melt-quenched amorphous InGaZnO₄ (quench rate 270 K/ps), In atom (with a share of the trapped electrons; neighbours O at 2.11, 2.20 and 2.20 Å; nearest metal Zn at 2.87 Å; 3.75 Å from the defect) at an O vacancy holding one H (charge -1; as H on metal; the missing O was bonded to 1 In and 2 Ga; nearest metals Ga at 1.7 Å, Ga at 1.8 Å, In at 2.5 Å, Ga at 3.4 Å and Zn at 3.4 Å) by LAK on r2SCAN geometries (remark: such values missed their lab check, which had only other elements; a learned potential made the glass; metals trap two of the electrons, and in HSE06 such forms are almost never as stable as charge +1; includes a lasting rearrangement of the glass) -> ¹¹⁵In C_Q -359 MHz, η_Q 0.35